1. wurtzite AlN (space group P63mc), Ta on Al's site, charge +1, 1 unpaired electron: r2SCAN separation between the tantalum atom and each of its 2 nearest nitrogen atoms 1.97 Å, 3rd shortest Ta–N interatomic distance 2.03 Å, 4th shortest Ta–N interatomic distance 2.08 Å